orthorhombic Ni3Ta [No. 59], under uniaxial strain of +1.5% in the [001] direction | DFT (PBEsol) | average DOS within approximately ±0.2 eV of the Fermi level: 0.629 states/eV per atom
orthorhombic GeNbSiZr [No. 25] | DFT (LDA) | average DOS within approximately ±0.2 eV of the Fermi level: 0.487 states/eV per atom